DFT results

With HSE06, we obtain for AuVO₃ (gold vanadium oxide) (Imma) (carriers: holes) (remark: or more) a maximum effective mass of holes over all directions with the HSE06 hybrid functional of 50 m₀.
Calculations on LaYSb₂Se₆ (P2₁/c) with r²SCAN yield a mass density of 5.62 g/cm3, a decomposition energy (negative if stable) of 52 meV per atom and an E_coh of 4.06 eV atom⁻¹.
Calculations on CdSn₃GeTe₂Se₃ (P3m1) with r2SCANh yield a calculated smallest direct gap of 1.35 eV, a bandgap calculated with spin–orbit coupling (SOC) of 1.09 eV, a mass density of 5.85 g/cm3 and a decomposition energy (negative if stable) of 56 meV per atom.
With HSE06, we obtain for Al₂Si₂O₇ (C2/c) (temperature: 300) a κ_L along the highest-κ_L direction (BTE, HSE06, 300 K) of 24.19 W/(m K), a κ_L,avg (300 K, isotopically pure, BTE, HSE06) of 22.06 W/(m K), a four-phonon scattering fraction for heat-carrying phonons at 300 K (BTE, HSE06) of 7.7 %, a phonon mean free path at 50% cumulative lattice thermal conductivity at 300 K (BTE, HSE06) of 148.8 nm, a lattice contribution to the a-axis thermal conductivity at 300 K (HSE06 + BTE) of 21.52 W/(m K) and a lattice thermal conductivity κ_b at 300 K from HSE06 BTE calculations of 20.29 W/(m K).
Calculations on the La-Ni compound LaNi₁₂ (I4/mmm) with r²SCAN yield a degree of cancellation of the positive thermal expansivity contribution by negative-γ phonon modes at T = 300 K (r2SCAN meta-GGA) of 0.00 % and a r2SCAN full-QHA average linear CTE at 300 K of 12.8 ppm/K.
Calculations on Ca3Sc4O8 (R-3m) with r²SCAN yield an optical transmission window width above the lowest-energy plasmon of 3.56 eV, a chroma C* of 51, a lightness index L* of 36, a CIELAB a* of 41, a b* of 30 and a lowest principal plasma energy of 3.50 eV.
Calculations on Dy₂CdTe₄ (dysprosium cadmium telluride) (Fd-3m) with r2SCAN+rVV10 yield a volume per atom of 34.9 Å³ per atom.
With r2SCAN, at 300 K with vibrations, we obtain for Al₁₆Sb₁₅Te (I-43m) a phonon-corrected volume V at 300 K from the r2SCAN meta-GGA of 29.68 Å³ per atom.
Calculations on the Lu-Zr-Co compound Lu₅Zr₃Co₁₆ (P-43m) with r²SCAN yield a r2SCAN full-QHA average linear CTE at 300 K of 15.0 ppm/K and a degree of cancellation of the positive thermal expansivity contribution by negative-γ phonon modes at T = 300 K (r2SCAN meta-GGA) of 0.00 %.
With r2SCAN+U, we obtain for Cu₃Nb₂O₈ (copper niobium oxide) (P-1) a mass density of 5.59 g/cm3 and a decomposition energy (negative if stable) of 16 meV per atom.
With r²SCAN, we obtain for the Mn-Co-In compound MnCo₄In₁₁ (P2/m) a heat of formation of -0.01 eV atom⁻¹.
Calculations on ZnGa₄P₄S (R3m) with r2SCAN+rVV10 yield a mass density of 4.16 g/cm3, a decomposition energy (negative if stable) of 15 meV per atom and an E_coh of 3.70 eV atom⁻¹.
With Boltzmann transport at a constant relaxation time (r2SCAN's bands fitted to HSE06's, with spin-orbit coupling), we obtain for HfTeSe (P2/m) (temperature: 300, bands: hse06) a Seebeck coefficient S at 300 K and zero doping of 81 μV/K.
Calculations on WRe3Co (Amm2) with r²SCAN yield a calculated E_gap of 0.00 eV.
With r²SCAN, we obtain for Al₂TiO₅ (aluminum titanium oxide) (C2/c) a volume per atom of 9.4 Å³ per atom.
Calculations on gamma-AlO(OH) (Cmc2₁) with r²SCAN yield a low-frequency dielectric constant of 7.1.